1. a-InGaZnO$_{4}$ model prepared by cooling at 270 K/ps, O atom (bonded to 2 Ga and 1 Zn; to 1 In, 1 Ga and 1 Zn without the defect; 3.92 Å from the defect) at an O vacancy holding one H (charge +1; as H on metal; the missing O was bonded to 1 In, 1 Ga and 2 Zn; nearest metals Zn at 1.6 Å, In at 2.2 Å, Zn at 2.6 Å, Ga at 3.1 Å and In at 3.4 Å): LAK on r²SCAN geometries (remark: such values missed their lab check; a learned potential made the glass; includes a lasting rearrangement of the glass) C_Q(¹⁷O) 4.48 MHz